DFT results

We ran PBEsol on a (100) slab of NiAg2Cu4 (I4mm, #107) (t_film = 6.9 Å) and found that its average DOS within approximately ±0.2 eV of the Fermi level is 0.510 states/eV per atom.
When a (11-20) slab of CdGaSbSe (R3m, #160) (t_film = 6.5 Å) is calculated with r²SCAN, the electron affinity is 4.18 eV.
We ran WC on Ca4PtAu (C2/c, #15) and found that its average DOS within approximately ±0.4 eV of the Fermi level is 0.584 states/eV per atom.
We ran MACE-MPA-0 (machine-learned potential) on Pt6CuAgZn (Fmm2) and found that its volume per atom is 15.2 Å³ per atom.
When a neutral Sc-on-Cr antisite in ScWCr4 (F-43m) (24-atom cell) is calculated with r²SCAN, the average outward displacement of the defect's nearest neighbors is 0.099 Å and the largest atomic shift in the host crystal is 0.112 Å.
We ran r²SCAN on a (001) slab of Cs2CaF4 (I4/mmm, #139) (t_film = 22.1 Å) and found that its ionisation energy is 6.33 eV.
When a (110) slab of Hf5MoFe4 (P4/mmm, #123) (t_film = 8.8 Å) is calculated with PBEsol, the magnetic moment per atom is 0.21 μB per atom.
When Hf at the Ti position (site 2 of 4) in Ti4ZnGa11 (P4mm, #99) (12.5% Hf-doped) is calculated with r²SCAN+SOC, the average DOS within approximately ±0.4 eV of the Fermi level is 0.277 states/eV per atom.
When a (110) slab of NbIr4Al5 (P4/mmm, #123) (t_film = 8.4 Å) is calculated with r²SCAN+SOC (remark: doubtful: it includes the strain energy of another functional's geometry), the surface energy per unit area is 2.11 J/m^2.
When a (110) slab of Cr4Al (I4/m, #87) (t_film = 4.5 Å) is calculated with PBEsol+SOC (remark: doubtful), the average DOS within approximately ±0.2 eV of the Fermi level is 0.854 states/eV per atom, the largest atomic spin magnetic moment is 1.287 Bohr magnetons and the largest absolute orbital contribution to an atom's magnetic moment is 0.009 Bohr magnetons.
When the (100) surface of In2GaAlTe4 (I-42m) (4.1 Å film) is calculated with r²SCAN, the surface energy per unit area is 0.22 J/m^2.
We ran optB86b-vdW on RuBr3 (P63/mcm, #193) and found that its average DOS within approximately ±0.4 eV of the Fermi level is 0.733 states/eV per atom.